Computed values

We ran PET-MAD (a learned potential) on O_ads on (0001)-oriented Be and found that its O chemisorption energy at 1/4 ML is -4.51 eV, its ΔE_ads(O, 1/4 → 1/2 ML) is -4.53 eV, its E_ads(O) from 1/2 to 1 ML is -3.05 eV and its O–surface stretching frequency at 1/4 ML is 477 1/cm.